DFT results

formula & space group & case & theory & remark & result \\
\hline
Hf3S4Se2 & P-3m1 & As substituting for S (site 1 of 2), 6.25% As & PBE+D3(BJ) & - & calculated gap between filled and empty levels 0.000 eV \\
InCsTe$_3$ (010) & #14 & 19.9 Å thick layer & LDA & doubtful: it includes the strain energy of another functional's geometry & surface energy 0.16 J/m² \\